orthorhombic NiPdGeSi (Pmn21, #31), ε_biax = -2% in the (001) plane; PBEsol; D(E) averaged from about 0.2 eV below to about 0.2 eV above E_F: 0.286 states/eV per atom; elastic strain energy: 8.774 meV atom⁻¹; half-trace of the in-plane stress tensor (compression negative): -5.020 GPa
GaAlP2 (P3m1), +1.5% uniaxial strain along [11-20], other dimensions held; PBE (remark: without LO-TO splitting); highest optical phonon frequency at Γ: 430 cm⁻¹